Crystal; Symmetry; Functional; Enthalpy of formation [eV/atom]
calcium magnesium bismuth hydride (CaMgBiH); P4/nmm; HSE; -0.6
aluminum gallium boride (Al₂GaB₆); R3̄m; RPA@r²SCAN; 0.1